Crystal; Space group; System; Method; Remark; Result
inward hopping of N at the Ir (100) facet; -; 1.7 N/nm², most stable site at depth ≤ 2.15 Å → most stable site at 2.15–4.3 Å depth; BEEF-vdW on rescaled rev-vdW-DF2 geometries; "not checked against measurements; the real surface reconstructs, unlike this one; the saddle leads to a state with a displaced host atom; not the effective barrier, as the route passes a lower minimum that would trap the atom"; saddle-point energy relative to the initial site, ZPE not included 2.36 eV
diamond(100)-(2×1), with one H on each dimer atom, after adsorbing 2.0 O per nm²; -; reaction O(g) → O(surface), 1.01 nm² slab cell; HSE06//r2SCAN+rVV10; "r2SCAN+rVV10 missed its lab check on metals; a rebuilt layer, which a real surface needn't reach"; ΔE_r averaged over coverage from 0 to this value -4.37 eV
amorphous In-Ga-Zn-O (In:Ga:Zn = 3:2:1); -; "O atom (bonded to 2 In and 1 Ga; 2.97 Å from the defect) at an O vacancy holding one H (charge -1; as H on metal; the missing O was bonded to 1 In, 1 Ga and 2 Zn; nearest metals Ga at 1.8 Å, Zn at 2.1 Å, In at 2.4 Å, Zn at 2.7 Å and Ga at 3.2 Å)"; LAK on r2SCAN geometries; "such values missed their lab check; a learned potential made the glass; it may ionize in a larger cell; metals trap two of the electrons, and in HSE06 such forms are almost never as stable as charge +1; the sign means little, as η is near 1"; C_Q(¹⁷O) 4.18 MHz
fluorinated monoclinic ZrO2(-111) surface at a F coverage of 18.0 nm⁻²; -; "reaction Zr(CH3)* + F* + CH4(g) → Zr(CH3)2* + HF(g) at a top Zr atom (originally bonded to 6 F; already out on the surface, 6.4 Å from its lattice site), for a reconstructed variant of the surface, lateral cell area 1.33 nm²"; RPBE//r2SCAN+rVV10; "not checked against measurements; includes a rearrangement of the surface; the surface has many rebuilt forms, and lower ones may exist; the surface is metastable, as it has a lower form"; reaction energy of ligand uptake 1.70 eV
one Ne atom on free-standing monolayer 1H-MoS2 with two neighbouring S vacancies in the upper face; -; -; r2SCAN+rVV10; "r2SCAN+rVV10 missed its lab check on the few such cases measured; bonds of the sheet break open; new bonds form within the sheet"; "permeation transition-state energy relative to the gas phase 7.32 eV; penetration barrier from the upper-side physisorption minimum 7.40 eV"
amorphous In-Ga-Zn-O (In:Ga:Zn = 3:1:1); -; "O atom (bonded to 3 In; 3.69 Å from the defect) at interstitial H (charge -1; as a hydroxyl; nearest metals Zn at 2.4 Å, Zn at 2.7 Å, In at 2.7 Å, In at 2.9 Å and In at 2.9 Å)"; r2SCAN; "such values missed their lab check; a learned potential made the glass; metals trap two of the electrons, and in HSE06 such forms are almost never as stable as charge +1; includes a lasting rearrangement of the glass; the sign means little, as η is near 1"; "C_Q(¹⁷O) 4.74 MHz; quadrupolar asymmetry 0.90"
zinc-blende InP; F-43m; Se on P's site next to a vacancy of P, charge +1, spin 1/2, about C1 symmetry, nucleus: P with 4 In at 2.55 to 2.56 Å, 2.55 Å from the atom with the most spin; PBEsol on HSE06 geometries; this charge is never the stable one; Voronoi atomic spin population ρ 0.068 electrons
(2×2)-O/Ru(0001) (0.25 ML, hcp hollow); -; "F atom (in F5W; bonded to W, and to Ru of the surface; one of 2 alike) of the adsorbed product of the step WF6 → WF5* + F*, areal coverage of 0.99 per square nanometer"; PBEsol ΔSCF on r2SCAN+rVV10 geometries; "its lab check passed, but had no case like this; the product may have lower forms"; F 1s binding energy (referenced to the Fermi level, calibrated to one measured line) 684.70 eV
one rhenium atom on an unsupported 1T-HfSe2 monolayer with two selenium vacancies, one on each side, at the closest possible distance; -; -; rev-vdW-DF2 on r2SCAN+rVV10 geometries; "the same calculation in r2SCAN+rVV10 missed its lab check; may not be converged; the empty opening is metastable"; "E_sheet + E_free atom − E_sheet+atom at the most stable site 5.81 eV; transition-state energy for penetration relative to the free atom -4.87 eV; relative energy of the deepest site (zero: adatom on pristine sheet) -1.58 eV; energy change from an adatom on the pristine sheet to the transition state for crossing the sheet -0.65 eV"
HfSi2 (hafnium disilicide); Cmcm; self-supporting film (orientation (010), thickness 3.16 nm), [001] transport at 300 K, 21 atomic layers, two Si-terminated surfaces with an as-cut outer Si–Hf interlayer distance of 2.10 Å; RPBE on rescaled r2SCAN geometries; not checked against measurements; "G_ball/W 17.0 G₀/nm; ballistic conductance per unit area 0.412 ×10¹⁵ S/m²; area-normalized ballistic conductance relative to bulk 0.961; σ/σ_bulk (same constant τ) 0.902"
hydroxylated m-HfO2(-111), OH_t = 2.3 nm⁻² and OH_br = 2.3 nm⁻² (t = terminal, br = bridging); -; "reaction O-Zr(C5H5)(NMe2)2* + H2O → O-Zr(C5H5)(NMe2)(OH)* + HNMe2 (co-reactant's ligand exchange; following O-H* + ZrCp(NMe2)3 → O-Zr(C5H5)(NMe2)2* + HNMe2; the grafted Zr is bonded to two O of the surface), in-plane supercell area 1.31 nm²"; HSE06-D3(BJ)//r2SCAN+rVV10; not checked against measurements; "E_ads of the unreacted molecule (negative = bound) -1.25 eV; net reaction energy including product desorption, from separated reactants to separated products -0.99 eV; ΔE_rxn from the separated reactants to the adsorbed products, prior to desorption 0.06 eV"
thermal ALD of MoSi2 on Mo/Si-terminated tetragonal MoSi2(110) from MoF5, then SiH3N(CH3)2; -; doses: 10 Pa for 2 s then 100 Pa for 10 s, with 5 s purges; a mean-field microkinetic model on RPBE//rev-vdW-DF2 (worse than guessing on published processes); "this model missed its lab check; growth from the precursor alone may be false; some by-products' volatility is assumed; saturation is unsure, as dense layers rebuild the surface; no growth of MoSi2, with solid C favoured; that may be false, as this functional puts deposition too far uphill; the amount may depend on the film's assumed reach"; "net areal density of Mo atoms added per cycle at 100 °C 0.012 atoms/nm²; net areal density of Si atoms added per cycle at 100 °C 0.025 atoms/nm²; net areal density of Mo atoms added per cycle at 200 °C 0.00 atoms/nm²; net areal density of Si atoms added per cycle at 200 °C 0.00 atoms/nm²"
3C-SiC(001)-2×1, otherwise covered with H; -; reaction SiCl3CH3(g) → SiCl2CH3* + Cl* (dissociative adsorption) at the two atoms of one dimer (bare Si and bare Si), in-plane supercell area 1.52 nm²; rev-vdW-DF2//r2SCAN+rVV10; r2SCAN+rVV10 missed its lab check on barriers; "activation energy from the adsorbed state 0.16 eV; ΔE_TS with reactants at infinite separation as reference -0.35 eV; energy barrier of the reverse step 2.20 eV; effective energy barrier (largest climb from any state to any later state on the path) 0.16 eV"
Sn_4 on W(110)-(2×1)-O (0.5 ML, threefold hollow sites); -; minimum-energy configuration found, non-reacted with the surface; PBEsol; "the same calculation in r2SCAN+rVV10 missed its lab check; a larger cell may hold a lower, longer shape; the program warned about an electronic state; the flat form isn't level"; E_b = (E_slab + n E_atom − E_cluster/slab)/n 3.62 eV
(101)-oriented alpha-cristobalite SiO2 with 4.9 Q3 Si-OH surface sites per nm²; -; "band of the Hf-O stretch of OH bonded to Hf (mixed with the bend of OH bonded to Hf; one mode per cell) at the reacting site after the step Hf-O-H* + SiMe3(NMe2) → Hf-O-SiMe3* + HNMe2 (earlier: HfCl4 binds at O-H and loses Cl as HCl, then H2O replaces the grafted group's Cl with OH, releasing HCl (three times)), 1.6 nm² per periodic cell"; r2SCAN+rVV10; "not checked against measurements; the product may have lower forms"; per-cell infrared absorption intensity for light polarized normal to the surface 1.2 km/mol
TaSi2; P6222; C40 structure, in tension along [2-1-10], other stresses relaxed; RPBE; -; "true tensile stress at 15% strain 26.0 GPa; true tensile stress at 17.5% strain 26.6 GPa; true tensile stress at 20% strain 26.4 GPa; true tensile stress at 22.5% strain 25.7 GPa"
gaseous RuF3(OH); -; name: trifluoro(hydroxo)ruthenium; binary-encounter-Bethe (BEB) theory on G0W0 levels//ωB97X-D3(BJ); "not checked against measurements; a ground state's spin is unsure"; "total electron-impact ionization cross section at the peak 10.3 Å²; electron energy at the ionization cross section maximum 106 eV"
SiClN(CH3)2* → SiN(CH3)2* + Cl* on the Ni/Si-terminated NiSi(010) surface (lattice parameters b < a < c); -; -; harmonic transition-state theory on RPBE//rev-vdW-DF2; -; "log10 of the forward rate constant in s⁻¹ at 200 °C 4.7; log10 of the forward rate constant in s⁻¹ at 300 °C 6.2; log10 of the forward rate constant in s⁻¹ at 400 °C 7.2; log10 of the reverse rate constant in s⁻¹ at 300 °C, per site at unit coverages 7.4"
pristine RuAl(110); -; C atom (bonded to 2 H, N and C) of intact adsorbed EtNH2, areal coverage of 1.00 per square nanometer; RPBE ΔSCF on r2SCAN+rVV10 geometries; not checked against measurements; core-level C 1s binding-energy shift (relative to C bonded to 2 H, N and C in gaseous EtNH2, after adding the adsorbate-free surface's work function) -0.63 eV
the reaction AlH(CH3)2* → Al(CH3)2* + H* on Al/Ni-terminated NiAl(110) precovered with 2.4 acac per nm²; -; 1.64 nm² cell, acac: acetylacetonate; optB88-vdW//rev-vdW-DF2; "the same calculation in rev-vdW-DF2 missed its lab check on clean surfaces' barriers; the clean surface's cell may differ in width"; E_TS(covered) − E_TS(clean), both relative to the gas phase 0.04 eV
amorphous In-Zn oxide (In:Zn = 1:1); -; Zn atom (bonded to 4 O at 1.97 to 2.02 Å), defect-free, quenched sample 6; HSE06 on r2SCAN geometries; "such values missed their lab check; a learned potential made the glass"; zinc-67 quadrupolar coupling C_Q -8.7 MHz
reaction Cu(hfac)(vtms)(g) + 1/2 AlH3(N(CH3)3)(g) → Cu(s) + 1/2 AlH2(hfac)(g) + 1/2 Hhfac(g) + vtms(g) + 1/2 N(CH3)3(g); -; Hhfac: hexafluoroacetylacetone (enol), hfac: hexafluoroacetylacetonate, vtms: vinyltrimethylsilane, SiC5H12; CCSD(T) with measured sublimation enthalpies; -; change in enthalpy on reaction, ΔH, at 298 K -0.09 eV
AlN (aluminium nitride); -; Ca(Al)-Li(Al) pair, charge 0, spin 1/2, about C1 symmetry, nucleus: N with 1 N at 1.39 Å, 2 Al at 1.99 to 2.01 Å, 1 Li at 2.04 Å and 1 Ca at 2.48 Å, with the most spin; PBEsol on HSE06 geometries; -; "isotropic part of the nitrogen-14 hyperfine tensor 9.93 MHz; ¹⁴N dipolar HFCC A_dip (A∥ = A_iso + 2A_dip) 19.2 MHz; Voronoi atomic spin population ρ 0.372 electrons"
monoclinic HfO2, space group P21/c, with Ti substituted on 12.5% of the cation sublattice; -; epitaxially strained to the (001) plane of the polar phase at 0% biaxial strain, in its own lowest-energy orientation, single Hf28Ti4O64 SQS; r2SCAN; not checked against measurements; total energy relative to the ferroelectric orthorhombic (Pca2_1) film -55.6 meV per formula unit